First-principles data

Crystal, Symmetry, Functional, Result
Ta5S8, "P63/mmc, #194", r²SCAN, tantalum 5d occupation number per atom 4.0; sulfur 3p occupation number per atom 4.4; EF-referenced center of mass of the occupied S 3p partial DOS -4.36 eV
AlTe, C2/m, r2SCAN+rVV10, aluminum 3p occupation number per atom 1.8; tellurium 5s occupation number per atom 1.7; DOS-weighted average of E − E_VBM over occupied Te 5s states -11.44 eV; tellurium 5p occupation number per atom 4.4; DOS-weighted average of E − E_VBM over occupied Te 5p states -3.05 eV
Sr6AgZn5, "Cmmm, #65", r²SCAN, silver 4d occupation number per atom 9.9; EF-referenced center of mass of the occupied Ag 4d partial DOS -4.81 eV; zinc 3d occupation number per atom 10; EF-referenced center of mass of the occupied Zn 3d partial DOS -7.18 eV
KMgP3O9, "R3, #146", r²SCAN, potassium 3p occupation number per atom 6.0; DOS-weighted average of E − E_VBM over occupied K 3p states -10.44 eV; phosphorus 3p occupation number per atom 1.1; DOS-weighted average of E − E_VBM over occupied P 3p states -5.20 eV; oxygen 2p occupation number per atom 5.1; DOS-weighted average of E − E_VBM over occupied O 2p states -2.51 eV